DFT results

Formula  System  Method  Remark  0 K thermochemical threshold energy [eV]
TaI⁺ formation from gas-phase TaOI (e⁻ + TaOI → TaI⁺ + O + 2e⁻)  -  ωB97M-V//ωB97X-D3(BJ)  not checked against measurements; a ground state's spin is unsure  15.19
the gas-phase dissociative electron attachment e⁻ + MoBr2(CO)4 → MoBr(CO)4 + Br⁻  -  B2GP-PLYP-D3(BJ)//ωB97X-D3(BJ)  not checked against measurements  -0.76
gas-phase dissociative ionization e⁻ + NHtBu → tBu⁺ + NH + 2 e⁻  parent molecule: tert-butylaminyl radical  B2GP-PLYP-D3(BJ)//ωB97X-D3(BJ)  not checked against measurements  9.91
gas-phase dissociative ionization e⁻ + PMe2(OtBu) → PMe(OtBu)⁺ + CH3 + 2 e⁻  -  r2SCAN-D4//ωB97X-D3(BJ)  not checked against measurements  9.59
O⁻ production by DEA to gas-phase IrO2H2 with Ir(O)H2 as the neutral fragment  -  ωB97M-V//ωB97X-D3(BJ)  not checked against measurements; unsure, as CCSD(T) disagrees  3.09
the gas-phase dissociative ionization e⁻ + MoF2Cl → MoFCl⁺ + F + 2 e⁻  -  CCSD(T)//ωB97X-D3(BJ)  not checked against measurements  14.03
gas-phase dissociative electron attachment e⁻ + TiCpF3 → TiCpF2⁻ + F  -  ωB97M-V//ωB97X-D3(BJ)  not checked against measurements; a ground state's spin is unsure  4.57
the gas-phase dissociative ionization e⁻ + ZrCl4(SMe2) → ZrCl4⁺ + Me2S + 2 e⁻  -  r2SCAN-D4//ωB97X-D3(BJ)  not checked against measurements  11.82
gas-phase dissociative ionization e⁻ + La(tBu)Cl2 → LaCl2⁺ + tBu + 2 e⁻  -  ωB97M-V//ωB97X-D3(BJ)  not checked against measurements  8.44
gas-phase dissociative ionization e⁻ + Rh(NH2)(chd) → Rh(chd) + NH2⁺ + 2 e⁻  chd: 1,3-cyclohexadiene  ωB97M-V//ωB97X-D3(BJ)  not checked against measurements  14.51
gas-phase dissociative ionization e⁻ + Al(nPr)Cl → Al(nPr)⁺ + Cl + 2 e⁻  -  CCSD(T)//ωB97X-D3(BJ)  not checked against measurements  11.07
gas-phase dissociative electron attachment e⁻ + Ti(C5Me5)(OMe)2 → Ti(C5Me5)(OMe)⁻ + OCH3  -  B2GP-PLYP-D3(BJ)//ωB97X-D3(BJ)  not checked against measurements; a ground state's spin is unsure; spin-contaminated; an electronic state is unsure  4.66
gas-phase dissociative ionization e⁻ + BHMe → BMe⁺ + H + 2 e⁻  -  ωB97M-V//ωB97X-D3(BJ)  not checked against measurements  11.84
the gas-phase ion-pair formation e⁻ + triaz → (CH3)2CHNNNC(CH3)2⁺ + H⁻ + e⁻  parent molecule: the neutral radical of the 1,3-diisopropyltriazenido ligand  ωB97M-V//ωB97X-D3(BJ)  not checked against measurements  8.52
reaction AlH2(NH3)(g) + e⁻ → AlH2(g) + NH3⁺(g) + 2e⁻  -  PBE0-D3(BJ)//ωB97X-D3(BJ)  not checked against measurements  11.03
gas-phase dissociative electron attachment e⁻ + Mg(vinyl)Cl → MgCl⁻ + C2H3  -  r2SCAN-D4//ωB97X-D3(BJ)  not checked against measurements  1.35
reaction Ni(CO)(PF3)(g) + e⁻ → Ni(PF3)(g) + CO⁺(g) + 2e⁻  -  PBE0-D3(BJ)//ωB97X-D3(BJ)  not checked against measurements  15.93
CHI2⁺ formation from gas-phase CH2I2 (e⁻ + CH2I2 → CHI2⁺ + H + 2e⁻)  -  CCSD(T)//ωB97X-D3(BJ)  -  11.81
electron-impact ion-pair formation from gas-phase MoH2F4 giving rearranged MoHF4⁺ and H⁻  -  r2SCAN-D4//ωB97X-D3(BJ)  not checked against measurements; lacks the spin-orbit correction  10.62
gas-phase dissociative ionization e⁻ + HfF4(NMe3) → HfF3(NMe3)⁺ + F + 2 e⁻  -  PBE0-D3(BJ)//ωB97X-D3(BJ)  not checked against measurements  12.17
electron-impact ion-pair formation from gas-phase Nb(O)H2 giving rearranged NbH2⁺ and O⁻  -  ωB97M-V//ωB97X-D3(BJ)  not checked against measurements; unsure, as CCSD(T) disagrees  13.20
the gas-phase dissociative electron attachment e⁻ + InMe(NiPr2) → In(NiPr2)⁻ + CH3  -  PBE0-D3(BJ)//ωB97X-D3(BJ)  not checked against measurements  0.58
gas-phase ion-pair formation e⁻ + SiH3(nPr) → SiH2(nPr)⁺ + H⁻ + e⁻  -  ωB97M-V//ωB97X-D3(BJ)  not checked against measurements  9.98
gas-phase dissociative electron attachment e⁻ + GeH2(NMe2)2 → GeH2(NMe2) + NMe2⁻  -  ωB97M-V//ωB97X-D3(BJ)  not checked against measurements  2.50
gas-phase dissociative ionization e⁻ + RhCp(CO)(PMe3) → RhCp(PMe3) + CO⁺ + 2 e⁻  -  PBE0-D3(BJ)//ωB97X-D3(BJ)  not checked against measurements; a ground state's spin is unsure  16.62
gas-phase dissociative electron attachment e⁻ + InMe2Et → InMe2 + C2H5⁻  -  ωB97M-V//ωB97X-D3(BJ)  not checked against measurements  2.73
dissociative electron ionisation of an isolated W(C6H6)(CO)3 molecule into W(C6H6)(CO)2⁺, neutral CO and 2 outgoing electrons  -  r2SCAN-D4//ωB97X-D3(BJ)  not checked against measurements  9.83
gas-phase ion-pair formation e⁻ + pyridazine → C4H3N2⁺ (SMILES [c]1ccnnc1) + H⁻ + e⁻  -  r2SCAN-D4//ωB97X-D3(BJ)  not checked against measurements  11.95
Cl⁻ production by DEA to gas-phase SiCl(NH2)3 with Si(NH2)3 as the neutral fragment  -  r2SCAN-D4//ωB97X-D3(BJ)  not checked against measurements  1.41
the gas-phase dissociative ionization e⁻ + TiH2F2 → TiH2F⁺ (rearranged) + F + 2 e⁻  -  ωB97M-V//ωB97X-D3(BJ)  not checked against measurements; unsure, as CCSD(T) disagrees  13.48
gas-phase dissociative electron attachment e⁻ + Zr(NMe2)(OH)3 → Zr(OH)3⁻ + NMe2  -  ωB97M-V//ωB97X-D3(BJ)  not checked against measurements  3.42
gas-phase negative ion formation via e⁻ + NiHI → NiH⁻ + I  -  r2SCAN-D4//ωB97X-D3(BJ)  not checked against measurements; an electronic state is unsure; a ground state's spin is unsure  1.97